First-principles data

r²SCAN+rVV10 run on Ag₂Br₆CdCu [P1, No. 1] finished: electron mass (at 4° from [11−1]) = 2.3 m_e, electron mass (at 13° from [1−11]) = 16 m_e, electron mass (at 25° from [1−1−1]) = 45 m_e
r²SCAN+rVV10 run on Cl₆InNaTl₂ [P2₁/c, No. 14] finished: electron mass (at 3° from the normal to the ab plane) = 0.87 m_e, electron mass (along b) = 0.96 m_e, electron mass (at 3° from a) = 1.0 m_e
r2SCAN meta-GGA run on Li₂Se₂Sr [P3̄m1, No. 164] finished: electron mass (in the ab plane) = 0.44 m_e, electron mass (along c) = 4.0 m_e
r²SCAN+rVV10 run on Na3BiCl6 [C2] finished: electron mass (along b) = 1.2 m_e, electron mass (at 10° from a) = 1.4 m_e, electron mass (at 10° from the normal to the ab plane) = 8.5 m_e
r²SCAN+U run on Cr₃O₁₃P₃Sr [P2₁/m, No. 11] finished: electron mass (along a) = 1.5 m_e, electron mass (along b) = 8.7 m_e
r²SCAN+U run on F₆LiMnTl₂ [I4/mmm, No. 139] finished: electron mass (in the ab plane) = 4.3 m_e
r²SCAN+rVV10 run on Cl₈Ge₂KY [P1̄, No. 2] finished: electron mass (at 7° from [11−1]) = 0.69 m_e, electron mass (at 25° from [1−10]) = 1.5 m_e, electron mass (at 21° from [101]) = 4.3 m_e
r2SCAN meta-GGA run on H₆K₅Na [C2/m, No. 12] finished: electron mass (at 3° from the normal to the ab plane) = 0.36 m_e, electron mass (at 3° from a) = 0.77 m_e, electron mass (along b) = 0.91 m_e
r²SCAN+U+rVV10 run on Cl₈CrH₂Tl [P1̄, No. 2] finished: electron mass (at 14° from c) = 0.60 m_e, electron mass (at 14° from [110]) = 0.78 m_e, electron mass (at 5° from [1−10]) = 5.0 m_e
r2SCAN meta-GGA run on lanthanum oxide nitrate [Pmmn, No. 59] finished: electron mass (along a) = 5.3 m_e, electron mass (along b) = 5.6 m_e, electron mass (along c) = 8.2 m_e
r²SCAN+U run on Na3UI2Cl6 [C2/m] finished: electron mass (at 14° from [10−1]) = 26 m_e
r2SCAN meta-GGA run on InO₆ScTe [P312, No. 149] finished: electron mass (in the ab plane) = 0.45 m_e, electron mass (along c) = 0.46 m_e
r²SCAN+U run on CaFeV(P2O7)2 [P1] finished: electron mass (at 11° from [11−1]) = 40 m_e, electron mass (at 30° from [1−11]) = 48 m_e
r2SCAN meta-GGA run on ordered Sr₀.₂Ca₀.₈O [C2/m, No. 12] finished: electron mass (along b) = 0.55 m_e, electron mass (at 19° from a) = 0.56 m_e, electron mass (at 19° from the normal to the ab plane) = 0.58 m_e
r2SCAN meta-GGA run on Na₃Nd₂S₆Tb [C2/m, No. 12] finished: electron mass (along b) = 0.50 m_e, electron mass (along a) = 0.50 m_e, electron mass (normal to the ab plane) = 0.69 m_e
r²SCAN+U run on MnO₆Sr₂Te [I4/m, No. 87] finished: electron mass (in the ab plane) = 0.46 m_e, electron mass (along c) = 0.39 m_e
r2SCAN meta-GGA run on Dy₂O₁₄STe₄ [P1̄, No. 2] finished: electron mass (at 10° from [01−1]) = 1.5 m_e, electron mass (at 16° from [111]) = 2.5 m_e, electron mass (at 24° from the normal to the bc plane) = 6.8 m_e
r²SCAN+rVV10 run on C₄H₁₀N₂O [P2₁/c, No. 14] finished: electron mass (along b) = 3.9 m_e, electron mass (along a) = 4.8 m_e, electron mass (normal to the ab plane) = 10 m_e
r²SCAN+rVV10 run on CeK₃Np₂Te₆ [C2/m, No. 12] finished: electron mass (at 4° from a) = 19 m_e, electron mass (along b) = 39 m_e
r2SCAN meta-GGA run on HNNa₂O₃S [Pccn, No. 56] finished: electron mass (along c) = 0.67 m_e, electron mass (along a) = 0.80 m_e, electron mass (along b) = 0.90 m_e
r2SCAN meta-GGA run on C₄Cl₂Cs₂N₄Pt [C2/c, No. 15] finished: electron mass (along b) = 3.1 m_e, electron mass (at 6° from the normal to the bc plane) = 4.3 m_e, electron mass (at 6° from c) = 6.2 m_e
r²SCAN+rVV10 run on Ce₃S₈Tl₃U [R3̄m, No. 166] finished: electron mass (in the ab plane) = 4.8 m_e, electron mass (along c) = 35 m_e
r²SCAN+rVV10 run on Ba₂HfS₄ [I4/mmm, No. 139] finished: electron mass (in the ab plane) = 0.19 m_e
r²SCAN+rVV10 run on K₂S₂TeZr [Cmcm, No. 63] finished: electron mass (along c) = 0.30 m_e, electron mass (along a) = 1.9 m_e, electron mass (along b) = 4.8 m_e
r²SCAN+rVV10 run on C₁₀H₈Br₄CdN₂ [P2₁/c, No. 14] finished: electron mass (at 2° from [101]) = 4.1 m_e, electron mass (at 21° from the normal to the bc plane) = 4.3 m_e
r2SCAN meta-GGA run on olivine-type Cd2GeO4 [Pnma] finished: electron mass (along c) = 0.25 m_e, electron mass (along b) = 0.27 m_e, electron mass (along a) = 0.28 m_e; vs experiment: Cd2GeO4 (amorphous): electron mass 0.33 m_e
r²SCAN+rVV10 run on H₆HfNa₂O₆ [R3̄, No. 148] finished: electron mass (in the ab plane) = 0.48 m_e, electron mass (along c) = 0.53 m_e
r²SCAN+rVV10 run on BPN3H9 [P21/c] finished: electron mass (along b) = 0.56 m_e, electron mass (at 12° from a) = 0.61 m_e, electron mass (at 12° from the normal to the ab plane) = 0.72 m_e
r²SCAN+U run on Ti15VO24 [P1] finished: electron mass (at 4° from a) = 7.8 m_e, electron mass (at 4° from [01−1]) = 29 m_e
r2SCAN meta-GGA run on vanadium dioxide fluoride [P1, No. 1] finished: electron mass (at 26° from [110]) = 5.3 m_e, electron mass (at 22° from [011]) = 12 m_e
r²SCAN+rVV10 run on C₂₀H₁₃ClS [P1̄, No. 2] finished: electron mass (at 22° from a) = 1.6 m_e, electron mass (at 8° from [101]) = 3.3 m_e, electron mass (at 9° from the normal to the ac plane) = 8.2 m_e
r²SCAN+rVV10 run on C15H14BrN2O3V [Pc] finished: electron mass (along c) = 14 m_e, electron mass (along b) = 46 m_e